DFT results

Within r2SCAN+rVV10, a free-standing (010) film of 6 cation layers cut from polar orthorhombic (Pca21) ZrO2 (polar axis c, bare) (remark: not checked against measurements) is found to have an average bond length d$_{avg}$ of surface O coordinated to 2 metal atoms of 1.99 Å, an average Bader charge of 2-fold coordinated surface O of -1.23 e, an average bond length d$_{avg}$ of surface O coordinated to 4 metal atoms of 2.23 Å and an average Bader charge of 4-fold coordinated surface O of -1.38 e. Within rev-vdW-DF2, CO$_2$* dissociation to CO* + O* at the (111) surface of platinum (remark: not checked against measurements) is found to have a ΔE$_{rxn}$ (species adsorbed separately) of 0.09 eV. Ge at the Si position (Ge$_\text{Si}$) in Si$_2$Ti (Cmcm, orthorhombic) (Si (4c), 1NN: Si, 2.38 Å) was studied in r2SCAN, where its point-defect relaxation volume from a 216-site supercell calculation equals 2.6 Å^3, its minimum interatomic distance between the defect atom and Si equals 2.44 Å and its QTAIM charge of the Ge defect atom equals -0.85 e. Within rev-vdW-DF2, the reaction Mo((CH3)3CN)2(CH3NCH2)(N(CH3)2)* → Mo((CH3)3CN)2(N(CH3)2)* + CH3NCH2* on Mo/N-terminated β-Mo2N(001) (remark: this method puts whole depositions too far uphill; the program warned about an electronic state) is found to have a ΔE$_{rxn}$ (species adsorbed separately) of -0.69 eV. Within r2SCAN+rVV10, OH adsorbed on Si(100)-(2×1), with one F on each dimer atom (coverage 0.85 per nm², intact) (remark: at best metastable, as a reacted form is lower in r2SCAN+rVV10; a bond of the surface opens) is found to have an E$_{def}$,surf of 2.88 eV, a molecular deformation energy on adsorption of 0.01 eV, an interaction energy of the deformed adsorbate and surface of -5.96 eV, a non-local dispersion part of the adsorption energy of -0.12 eV, a ΔZPE of adsorption of 0.14 eV and a harmonic wavenumber of the highest-frequency adsorbate mode of 3818 cm⁻¹. Within r2SCAN, an Al-vacancy complex (Al$_\text{Ti}$–V$_\text{Ti}$) in α-Ti (most stable configuration on the diffusion path) (remark: a rival form or path lies close; the same calculation in PBEsol missed its lab check) is found to have a lowest eigenvalue of the elastic dipole tensor (positive for lattice expansion) of -7.6 eV, an intermediate eigenvalue of the elastic dipole tensor (positive for lattice expansion) of -6.2 eV and a highest principal component of the elastic dipole tensor, P$_{max}$ (positive for expansion of the host) of -5.3 eV. Cu$_4$Si$_4$Zr$_3$ (Immm, orthorhombic) (crystal structure from r²SCAN, cell edges a, b, c in order of increasing length) was studied in r2SCAN, where its specific Sharvin conductance, (111) plane equals 0.395 ×10¹⁵ S/m². Within LC-ωPBE-D3(BJ)/SMD//B3LYP-D4, aqueous Al-N scission with Cl⁻ as the etching species (Al(OH)$_2$(H$_2$O)-NHAl(OH)$_2$(H$_2$O) cluster for AlN) (plus 3 explicit H2O, etchant conc. 1 M, route beginning with attachment of the incoming group to the metal) (remark: this method missed its lab check; includes the metal's uptake of water; the metal may hold too few waters; forms with a further bridge, which can be much lower, were left out) is found to have a reactant-complex free energy at 25 °C, referenced to the free reactants of 0.5 kJ mol⁻¹, a ΔG(INT) relative to isolated reactants (bond unbroken, new metal-bound group other than H₂O, T = 25 °C) of 10.4 kJ mol⁻¹, a free energy of the second transition state (Al–N bond breaking) relative to the isolated reactants at 25 °C of 56.7 kJ mol⁻¹ and a relative free energy of the product complex (PC) at 25 °C, with the sum of the isolated reactants set to zero of -21.0 kJ mol⁻¹. Within r2SCAN, Se-substituted GaAs (F-43m, As-site dopant fraction 6.25%, dopant concentration 1.4×10²¹ cm⁻³) (periodic charge-neutral doping, pristine r2SCAN lattice constants) (remark: not checked against measurements) is found to have a Δ$_{SOC}$(E$_F$ − E$_C$) for the undoped host with rigid bands at the same electron concentration n of -0.001 eV. the reaction Al(dmap)(CH3)* → Al(CH3)* + dmap* on Al-terminated θ-CuAl2(001) (dmap: 1-dimethylamino-2-propoxide) was studied in harmonic transition-state theory on rev-vdW-DF2 (remark: this method missed its lab check on barriers; the surface itself rearranges), where its log10 of the rate constant of the forward reaction in s⁻¹ at 200 °C equals 3.6, its log10 of the rate constant of the forward reaction in s⁻¹ at 300 °C equals 5.2, its log10 of the rate constant of the forward reaction in s⁻¹ at 400 °C equals 6.3 and its log10 of the reverse rate constant in s⁻¹ at 300 °C, per site at unit coverages equals 6.2. Vacancy-mediated W diffusion in AlNi (Pm-3m, cubic) (substituting for Al, as a complex with a vacant Al site) was studied in r2SCAN (remark: not checked against measurements; activation energies built on it missed their lab check), where its barrier to long-range 3D migration equals 2.67 eV and its maximum saddle-point energy of the dopant-moving jumps, with the lowest dopant–vacancy pair as zero equals 2.67 eV. Hf-doped ferromagnetic Co(0001) (one Co site substituted, 1.9 Å below the surface) was studied in rev-vdW-DF2, where its height h of Hf above the top atoms of the bare surface equals -1.86 Å, its Hf displacement from the ideal lattice site equals 0.09 Å, its Hf–Co NN distance equals 2.54 Å, its AIM atomic charge q_Hf equals 1.28 e, its change in the slab's magnetic moment equals -4.5 μB and its maximum host-atom displacement equals 0.22 Å. α-PbO$_2$-structured TiO$_2$ with 2 Ce replacing Ti for every 8 formula units (a single unstressed quasi-random cell) was studied in PBEsol (remark: the same calculation in r2SCAN+rVV10 missed its lab check; the rutile cell is partly reconstructed; the α-PbO2-type cell is partly reconstructed; these methods wrongly put other TiO2 phases below rutile; the α-PbO2-type cell's phonons weren't tested), where its energy with the rutile phase taken as zero equals -101.7 meV per formula unit. the gas-phase reaction TiH(NEtMe)3 → Ti(NEtMe)2 + HNEtMe was studied in transition-state theory on r2SCAN-D4//PBE0-D3(BJ) (remark: not checked against measurements; the saddle lies below the separated products; the program warned about an electronic state; the products need a change of spin), where its log10 k∞ (s⁻¹) at 200 °C equals -9.1, its log10 k∞ (s⁻¹) at 300 °C equals -5.2 and its log10 k∞ (s⁻¹) at 400 °C equals -2.4. The reaction aniline → C6H6N* + H* (by C-H scission, on the surface's metal atoms) on clean TiN(100) (A = 1.16 nm² per cell) was studied in r2SCAN+rVV10, where its d$_{TS}$(C–H) of the bond cleaved in the reaction equals 1.63 Å, its lower limit of the transition-state imaginary frequency equals 794 cm⁻¹ and its zero-point energy of the transition state less that of the separated reactants equals -0.16 eV. Within HSE06, In adatom on free-standing monolayer h-BN (remark: the electrons may not be bound; the conduction band edge is a weakly bound state; a charge is only barely stable; such values missed their lab check) is found to have a (0/-) acceptor level below the conduction band of 0.07 eV. the aqueous half-reaction [MoOCl(OH)3(H2O)]⁻ + H⁺ + e⁻ ⇌ [MoCl(OH)4(H2O)]⁻ was studied in ωB97M-V/C-PCM//B3LYP-D4 with no outer waters (remark: the same calculation in ωB97M-V/SMD missed its lab check), where its standard potential E° vs. SHE equals -0.30 V. Within PBEsol with a finer k-mesh on r2SCAN+rVV10 geometries, a short-circuited VN(111)/HfO$_2$(001)/VN(111) capacitor with a polar Pca2_1 film and N-terminated electrodes (thickness: 8 cation planes, electrodes: VN (B1) strained to the film, model: abrupt single-domain, P reference: cubic fluorite) (remark: the same calculation in HSE06 missed its lab check; an electrode reconstructed) is found to have a Schottky barrier for electrons Φ$_{Bn}$ (P away from the contact) of 2.24 eV, an electron barrier height for polarization directed toward the interface of 3.69 eV, a hole Schottky barrier height with polarization pointing away from the interface of 2.25 eV and a hole SBH at the interface on the head side of the polarization vector of 0.80 eV. the isolated neutral V–Nb diatomic system (lowest-energy state found, classical scattering from the repulsive branch, V incident on Nb at rest, as a function of laboratory energy) was studied in scalar-relativistic r2SCAN (remark: not checked against measurements), where its nuclear stopping cross-section S$_n$(E) at E = 155 eV equals 254 eV Å², its nuclear stopping cross-section S$_n$(E) at E = 464 eV equals 499 eV Å², its nuclear stopping cross-section S$_n$(E) at E = 1548 eV equals 940 eV Å² and its nuclear stopping cross-section S$_n$(E) at E = 4645 eV equals 1420 eV Å². Within harmonic transition-state theory on RPBE//rev-vdW-DF2, conversion of the ring species cyclo[CH$_2$CH$_2$CH$_2$CHCH]* to cyclo[CH$_2$CH$_2$CHCHCH]* with release of H* onto Al/Rh-terminated RhAl(110) is found to have a log10 of the rate constant of the forward reaction in s⁻¹ at 200 °C of 4.8, a log10 of the rate constant of the forward reaction in s⁻¹ at 300 °C of 6.3, a log10 of the rate constant of the forward reaction in s⁻¹ at 400 °C of 7.3, a log10 of the reverse rate constant in s⁻¹ at 300 °C, per site at unit coverages of 7.2 and a log10 of the reactive sticking probability at 300 °C of -11.2. the reaction H2* + O* → OH* + H* on Mo(110) precovered with 8.0 O per nm² (1.12 nm² cell) was studied in RPBE//rev-vdW-DF2 (remark: not checked against measurements), where its ΔE$_{rxn}$ (species adsorbed separately) equals -0.04 eV. Within PBE0-D3(BJ), the gas-phase reaction SiMe2(OMe)2 → SiHMe2(OMe) + HCHO (remark: not checked against measurements) is found to have a one-step enthalpic barrier at 298 K of 287.8 kJ mol⁻¹ and a ΔS‡ (298 K, 1 bar), one step of -11 J/(mol K). Within CCSD(T)//ωB97X-D3(BJ), the gas-phase ion-pair formation e⁻ + MgMe(NH2) → MgMe⁺ + NH2⁻ + e⁻ (remark: not checked against measurements) is found to have a thermochemical onset at 0 K of 9.52 eV. Within r2SCAN on HSE06 geometries, Fe at the Sn position (Fe$_\text{Sn}$) in rutile O$_2$Sn (charge +1, spin 3/2, about D2h symmetry, nucleus: Sn with 6 O at 2.05 to 2.15 Å, 3.72 Å from the atom with the most spin, mean of 4 alike) (remark: the ground state is unsure; the isotropic part lacks core polarization) is found to have an a$_{iso}$(¹¹⁹Sn) of -14.4 MHz and an axial component b of the tin-119 hyperfine tensor (A∥ = A$_{iso}$ + 2b) of -0.73 MHz.